DFT results

low quartz (SiO2), complex of an Al-on-Si substitution and a N-on-O substitution, most stable configuration of each charge state
functional: HSE06
remark: its two charges lie on unlike sites or axes; not checked against measurements
(+1/0) donor level above the valence band: 1.37 eV

hydrogen interstitial (H_i) in amorphous In-Ti oxide with In:Ti = 5:1, Fermi level at the conduction band edge, relative to ½H2
functional: HISS
remark: a learned potential made the glass; not checked against measurements; single trapped electrons weren't searched, and may be lower in hybrids
SD over samples of the formation energy at the ground-state site, q = +1: 0.27 eV
sample-to-sample spread (1σ) in the formation energy at the most stable site for charge -1, taking only the hydride form for charge -1: 0.19 eV

amorphous As2Se3 network, reaction As-As + HCl → As-Cl + H-As of one molecule with one As-As bond, at one 2.53 Å bond picked for a low product, with the attacked As bonded to 2 Se and 1 As, and the leaving As to 1 Se and 2 As at angles of 85° and 95° to the bond, with the molecule beside it, before it reacts
functional: r2SCAN+rVV10
remark: a learned potential made the glass
As(attacked)–As(leaving) distance: 2.52 Å
As–Cl_mol distance at the attacked As: 3.33 Å
distance between the attacking molecule's chlorine and the transferring hydrogen: 1.34 Å
internuclear distance r from the migrating H to the leaving-group As: 4.89 Å

outward diffusion of C at the Al-terminated γ-TiAl(110) surface, indices of the four-atom cell, 1.5 C atoms/nm², from its most stable site up to 2.15 Å deep to that on the surface
functional: BEEF-vdW + harmonic transition-state theory on rescaled rev-vdW-DF2 geometries and vibrations
remark: not checked against measurements
lg(k/s⁻¹) at 200 °C: -10.0
lg(k/s⁻¹) at 300 °C: -6.0
lg(k/s⁻¹) at 400 °C: -3.1

amorphous Ga-Zn-O with Ga:Zn = 1:2, O atom (bonded to 4 Zn; 3.78 Å from the defect) at interstitial H (charge +1; as a hydroxyl; nearest metals Zn at 2.2 Å, Ga at 2.5 Å, Zn at 2.5 Å, Zn at 2.9 Å and Ga at 3.0 Å)
functional: r2SCAN
remark: such values missed their lab check; a learned potential made the glass
¹⁷O quadrupolar coupling constant C_Q: 2.65 MHz
EFG asymmetry parameter η: 0.67

decomposition of adsorbed CHCHCCCHCHCCH to adsorbed CHCCHCHCC and adsorbed C2H2 on the Rh(100) surface
functional: harmonic transition-state theory on rev-vdW-DF2
remark: this method missed its lab check on barriers
log10 of the rate constant of the forward reaction in s⁻¹ at 200 °C: 2.9
log10 of the rate constant of the forward reaction in s⁻¹ at 300 °C: 4.8
log10 of the rate constant of the forward reaction in s⁻¹ at 400 °C: 6.1
log10 k_b (s⁻¹ per site, unit coverages) at 300 °C: 0.0

clean InP (110) facet, reaction Sb (adatom) + P (top layer) → Sb (top layer) + P (adatom) (an adatom's exchange into the top layer), 1.47 nm² simulation cell
functional: transition-state theory on r2SCAN+rVV10
remark: not checked against measurements
base-10 logarithm of the barrier-crossing rate constant in s⁻¹ at 400 °C: 5.5
base-10 logarithm of the barrier-crossing rate constant in s⁻¹ at 550 °C: 6.9
base-10 logarithm of the barrier-crossing rate constant in s⁻¹ at 700 °C: 7.8

SiI3OCH3* dissociation to SiI2OCH3* + I* over Si-terminated HfSi(210) (lattice constants b < c < a)
functional: rev-vdW-DF2
remark: this method missed its lab check; an adsorbate has partly split; it probably has a faster way to split
barrier height from the adsorbed reactant to the transition state: 0.09 eV